zircon-type PbThV2O8 (space group I-4m2, no. 119)
functional: r2SCAN
mass per unit volume: 6.15 g/cm^3
energy relative to competing phases: -26 meV/atom
energy of cohesion: 6.20 eV per atom